First-principles data

[r²SCAN] Na2 Te1 in Fm-3m, -3% uniaxial strain along [001], other dimensions held: calculated smallest direct gap = 2.745 eV
[LDA] HfPtSi in F-43m, +2.4% biaxial strain in the (001) plane: calculated smallest direct gap = 1.865 eV